Relaxed structures from a DFT study of the reaction SiH2I2* → SiHI2* + H* on Si-terminated tetragonal MoSi2(112) precovered with 4.0 PF3 per nm²

They can include metastable forms and reference structures, such as a clean host or a free molecule. Learned potentials proposed many of the starting structures, and made any amorphous part.

A slab (F15Mo24P5Si60), relaxed in rev-vdW-DF2 with the first 48 atoms held:
104
Lattice="12.8556 0 0 -3.222 9.6417 0 0 0 27.5" pbc="T T F"
Si 3.178 3.18 6
Si 9.606 3.18 6
Si -0.039 6.394 6
Si 6.389 6.394 6
Si 3.172 9.608 6
Si 9.6 9.608 6
Si 5.609 2.397 6.673
Si 12.036 2.397 6.673
Si 2.392 5.611 6.673
Si 8.82 5.611 6.673
Si -0.825 8.825 6.673
Si 5.603 8.825 6.673
Mo 1.581 1.583 7.321
Mo 8.009 1.583 7.321
Mo 4.793 4.797 7.321
Mo 11.22 4.797 7.321
Mo 1.576 8.011 7.321
Mo 8.004 8.011 7.321
Si 3.982 0.769 7.968
Si 10.41 0.769 7.968
Si 0.765 3.983 7.968
Si 7.193 3.983 7.968
Si 3.977 7.197 7.968
Si 10.404 7.197 7.968
Si 3.196 3.199 8.641
Si 9.624 3.199 8.641
Si -0.02 6.413 8.641
Si 6.407 6.413 8.641
Si 3.191 9.627 8.641
Si 9.619 9.627 8.641
Mo 5.597 2.385 9.289
Mo 12.024 2.385 9.289
Mo 2.38 5.599 9.289
Mo 8.808 5.599 9.289
Mo -0.836 8.813 9.289
Mo 5.591 8.813 9.289
Si 1.57 1.571 9.937
Si 7.997 1.571 9.937
Si 4.781 4.785 9.937
Si 11.209 4.785 9.937
Si 1.564 7.999 9.937
Si 7.992 7.999 9.937
Si 4 0.787 10.609
Si 10.428 0.787 10.609
Si 0.784 4.001 10.609
Si 7.212 4.001 10.609
Si 3.995 7.215 10.609
Si 10.423 7.215 10.609
Mo 9.618 9.607 11.246
Mo 6.381 0.007 11.313
Mo 3.201 3.167 11.285
Mo 9.61 3.183 11.304
Mo -0.025 6.428 11.327
Mo 6.393 6.374 11.258
Si 5.549 2.483 11.815
Si 2.4 5.613 11.838
Si -0.901 8.876 11.796
Si 12.038 2.394 11.926
Si 5.612 8.795 11.9
Si 8.796 5.589 12.076
Si 8.212 1.53 12.551
Si 1.732 8.002 12.601
Si 1.575 1.568 12.689
Si 4.821 4.794 12.723
Si 11.191 4.779 12.711
Si 8.012 7.984 12.716
Mo 10.477 0.766 13.14
Mo 0.835 3.983 13.109
Mo 7.176 3.961 13.242
Mo 4.041 7.201 13.164
Mo -2.399 7.266 13.208
Mo 3.971 0.809 13.344
Si 3.124 3.159 13.836
Si 6.463 6.392 13.825
Si 9.604 9.599 13.823
Si 6.291 1.608 13.889
Si 9.556 3.262 13.931
Si -0.041 6.082 13.98
Si -0.285 8.326 14.006
Si 2.712 5.439 14.349
Si 5.854 8.725 14.445
Si -0.444 2.254 14.474
Si 3.153 9.04 14.633
P 10.058 7.039 15.532
P 6.967 4.034 15.586
P 3.651 0.935 15.683
Si 10.428 1.916 15.651
F 5.564 4.425 16.226
F 8.697 7.442 16.23
F 2.229 1.329 16.273
F 10.345 5.691 16.312
F 7.197 2.717 16.459
F 7.829 4.968 16.519
F -1.877 7.942 16.481
F 4.494 1.929 16.582
F 0.633 9.304 16.622
P 2.154 5.183 16.684
P 4.497 8.897 16.665
F 1.066 4.121 17.051
F 4.327 7.366 17.079
F 1.523 6.464 17.321
F 5.797 9.19 17.561
F 3.527 9.569 17.746
F 3.237 4.83 17.751
